Computed values

- AgAlP2Se6 (space group P2/c): r2SCAN+rVV10 formation energy -0.37 eV/atom
- monoclinic Ni₂TmB₂ (space group C2/c, no. 15): PBE (remark: 4f moments left out) net magnetic moment 0.00 μB/atom
- monoclinic ZrMgLu₂O₆ (space group P2₁/c, no. 14): HSE06 net magnetic moment 0.00 μB/atom
- monoclinic Ba₂PbB₂O₆ (space group C2/m, no. 12): r²SCAN net magnetic moment 0.00 μB/atom
- tetragonal Zn₂Rh₄CsAs₂ (space group P4/mmm, no. 123): r²SCAN volume 19.4 Å³/atom
- tetragonal LaBN₂ (space group I4/mcm, no. 140): r2SCAN+rVV10 calculated band gap 1.78 eV
- V6Ge2C (space group P-62m): r²SCAN volume 12.4 Å³/atom
- orthorhombic TcCa₂O₄ (space group Pbam, no. 55): r²SCAN net magnetic moment 0.00 μB/atom
- monoclinic BiY₃Te₆ (space group Pm, no. 6): PBE density 5.62 g/cm³, energy above competing phases 42 meV/atom, cohesive energy 4.06 eV/atom
- orthorhombic PtTi (space group Cmcm, no. 63), nonmagnetic calculation: r²SCAN density 12.54 g/cm³, states at Fermi level 0.25 per eV per atom
- RbAuBr4 (space group P21/c): HSE06 calculated band gap 2.44 eV
- rhombohedral Bi₂Ni₃Se₂ (space group R3̄c, no. 167): r²SCAN net magnetic moment 0.00 μB/atom
- orthorhombic CuSrBa₃O₅ (space group Cmcm, no. 63), compare: mixture: PBE volume in PBE 19.00 Å³ per atom, formation energy in PBE -2.189 eV per atom, largest moment on an atom in PBE 0.00 μB
- rhombohedral AlScCO (space group R3̄m, no. 166): HSE06 calculated least direct gap 2.43 eV
- tetragonal VTl₂Br₄F₂ (space group I4/mmm, no. 139): r2SCAN+rVV10 largest atomic moment 0.72 μB, magnetisation 0.00 T, lead of parallel spins over the best other order -1 meV per magnetic atom
- rhombohedral In₄Pt₅Th₂ (space group R3m, no. 160): r2SCAN, from the elastic constants longitudinal sound speed of a polycrystal 3.72 km/s, shear sound speed of a polycrystal 1.71 km/s, Debye temperature from the elastic constants 205 K